First-principles data

| Formula | Symmetry | Functional | Mean electron effective mass [electron masses] |
|---|---|---|---|
| KNbO4Rb2 | I-42m, No. 121 | DFT-PBEsol | 0.60 |